Computed values

Within RPBE on rescaled r2SCAN geometries, interstitial N paired with Al substituting for Ir in iridium (Fm3̄m, no. 225) (108-site supercell) (remark: not checked against measurements; the interaction reaches far, so further shells and periodic images may matter; only an order of magnitude, with no vibrational entropy) is found to have a log₁₀ K_pair at 100 °C (dilute-limit equilibrium ratio of pair concentration to the product of isolated-solute concentrations, all per host atom) of 6.9 and a log₁₀ K_pair at 400 °C (dilute-limit equilibrium ratio of pair concentration to the product of isolated-solute concentrations, all per host atom) of 4.1.

Within RPBE on rescaled r2SCAN geometries, the F-O pair (interstitial F and interstitial O) in CuAl2 (I4/mcm) (θ phase structure, 96-site supercell) (remark: not checked against measurements; only an order of magnitude, with no vibrational entropy) is found to have a log₁₀ K_pair at 100 °C (dilute-limit equilibrium ratio of pair concentration to the product of isolated-solute concentrations, all per host atom) of 4.5 and a log₁₀ K_pair at 400 °C (dilute-limit equilibrium ratio of pair concentration to the product of isolated-solute concentrations, all per host atom) of 2.8.

Interstitial O paired with Mo substituting for Al in aluminum (Fm3̄m, no. 225) (108-site supercell) was studied in r²SCAN (remark: not checked against measurements; may not be converged with the k-mesh; only an order of magnitude, with no vibrational entropy), where its log₁₀ K_pair at 100 °C (dilute-limit equilibrium ratio of pair concentration to the product of isolated-solute concentrations, all per host atom) equals 1.9 and its log₁₀ K_pair at 400 °C (dilute-limit equilibrium ratio of pair concentration to the product of isolated-solute concentrations, all per host atom) equals 1.6.

Within r²SCAN, the Al_Cu–Mn_Cu defect pair in copper (Fm3̄m, no. 225) (108-site supercell) (remark: not checked against measurements; only an order of magnitude, with no vibrational entropy) is found to have a log₁₀ K_pair at 100 °C (dilute-limit equilibrium ratio of pair concentration to the product of isolated-solute concentrations, all per host atom) of 1.1 and a log₁₀ K_pair at 400 °C (dilute-limit equilibrium ratio of pair concentration to the product of isolated-solute concentrations, all per host atom) of 0.9.

The defect complex of Ti_Al with off-centre C_Ni in nickel monoaluminide (Pm3̄m, no. 221) (CsCl type structure, 108-site supercell) was studied in RPBE on rescaled r2SCAN geometries (remark: not checked against measurements; the lone C has another site of nearly the same energy; may include binding to the vacancy beside C; only an order of magnitude, with no vibrational entropy), where its log₁₀ K_pair at 100 °C (dilute-limit equilibrium ratio of pair concentration to the product of isolated-solute concentrations, all per host atom) equals 12.1 and its log₁₀ K_pair at 400 °C (dilute-limit equilibrium ratio of pair concentration to the product of isolated-solute concentrations, all per host atom) equals 7.1.